ZrMnPt2 (space group I4/mmm), (100) surface, 12.0 Å film / mBEEF / work function φ 4.2 eV
palladium platinum germanide (PdPtGe) (space group P4/nmm, #129), (100) slab, 9.6 Å film / MS-B86bl / work function φ 4.7 eV
Ni2AgSi, (110) film, about 8 Å thick (on the ordered crystal's own axes), with Zn for the outermost Ag / hybrid DFT (HSE06) (remark: doubtful) / work function φ 4.6 eV
cesium silver bismuth chloride (CsAgBiCl6) (space group C2, #5), (100) slab, 3.6 Å film / r²SCAN+rVV10 (remark: doubtful: the cells may differ in a second way, such as a distortion that only some of them made, so their differences needn't come from the stated change) / work function φ 6.2 eV